First-principles data

Crystal; Symmetry; Case; Functional; Remark; Result
germania (GeO2); Cc; -; vdW-DF-cx; -; electron band mass 0.49 m0
SnBa5O6; -; two-dimensional structure, on the lattice of Pb5SnO6; HSE06@PBE; -; computed bandgap 0.93 eV
NbHfSr2O6; P4/mmm; -; PBE; without LO-TO splitting; highest optical phonon frequency at Γ 717 cm^-1
cubic zirconium oxysulfide; -; +1.5% uniaxial strain along [111]; PBE; -; "strain energy 1.515 meV/atom; uniaxial stress (tension positive) 2.032 GPa"